Computed values

- Pb$_2$ZrSnO$_6$ in P4mm: DFT (LDA) theoretical density 8.710 g cm⁻³, average nearest-neighbor distance 2.122 Å, cell parameter a 5.749 Å, lattice parameter c 4.155 Å, shortest Pb nearest-neighbor distance 2.559 Å